First-principles data

PBE0-D3(BJ)//ωB97X-D3(BJ) predicts that the gas-phase dissociative electron attachment e⁻ + WCl5(SMe) → WCl5⁻ + SMe (remark: not checked against measurements) has a 0 K thermochemical limit for the reaction of -1.84 eV.
B2GP-PLYP-D3(BJ)//ωB97X-D3(BJ) gives the gas-phase ion-pair formation e⁻ + MoO(OH)2 → MoO(OH)⁺ + OH⁻ + e⁻ (remark: not checked against measurements; a ground state's spin is unsure) a 0 K thermochemical limit for the reaction of 10.52 eV.
CCSD(T)//ωB97X-D3(BJ) gives gas-phase negative ion formation via e⁻ + SbH<sub>2</sub>Cl → SbHCl + H⁻ (remark: not checked against measurements) a 0 K thermochemical limit for the reaction of 1.97 eV.
PBE0-D3(BJ)//ωB97X-D3(BJ) gives the electron-impact fragmentation of MoOF<sub>4</sub> gas into the cation MoF<sub>4</sub>⁺ and the atomic anion O⁻ (remark: not checked against measurements) a 0 K thermochemical limit for the reaction of 13.75 eV.
PBE0-D3(BJ)//ωB97X-D3(BJ) gives the gas-phase dissociative electron attachment e⁻ + GaMe(OMe) → Ga(OMe) + CH3⁻ (remark: not checked against measurements) a 0 K thermochemical limit for the reaction of 1.01 eV.
CCSD(T)//ωB97X-D3(BJ) gives the gas-phase dissociative electron attachment e⁻ + MoO2H2 → MoO2H⁻ + H (remark: not checked against measurements; some of this molecule's thresholds have a large triples correction) a 0 K thermochemical limit for the reaction of 0.83 eV.
ωB97M-V//ωB97X-D3(BJ) gives the gas-phase electron-impact dissociative ionization CHF<sub>2</sub>O + e⁻ → H⁺ + COF<sub>2</sub> + 2e⁻ (parent molecule: difluoromethoxy radical) (remark: not checked against measurements) a 0 K thermochemical limit for the reaction of 13.66 eV.
B2GP-PLYP-D3(BJ)//ωB97X-D3(BJ) predicts that the gas-phase dissociative electron attachment e⁻ + Sb(OMe)2 → Sb(OMe)⁻ + OCH3 (remark: not checked against measurements) has a 0 K thermochemical limit for the reaction of 1.79 eV.
r2SCAN-D4//ωB97X-D3(BJ) predicts that electron-impact production of Br⁺ from gaseous InBr with neutral In and 2 free electrons in the final state (remark: not checked against measurements) has a 0 K thermochemical limit for the reaction of 15.75 eV.
r2SCAN-D4//ωB97X-D3(BJ) gives the gas-phase electron-impact dissociative ionization MoH<sub>2</sub>Cl<sub>4</sub> + e⁻ → Cl⁺ + MoH<sub>2</sub>Cl<sub>3</sub> + 2e⁻ (remark: not checked against measurements; the neutral has a lower form) a 0 K thermochemical limit for the reaction of 15.18 eV.
CCSD(T)//ωB97X-D3(BJ) predicts that the reaction RhHCl2(g) + e⁻ → RhCl2⁺(g) + H(g) + 2e⁻ (remark: not checked against measurements; a ground state's spin is unsure) has a 0 K thermochemical limit for the reaction of 12.51 eV.
B2GP-PLYP-D3(BJ)//ωB97X-D3(BJ) gives dissociative electron attachment to gas-phase AuI<sub>2</sub> yielding AuI⁻ + I (remark: not checked against measurements) a 0 K thermochemical limit for the reaction of -0.10 eV.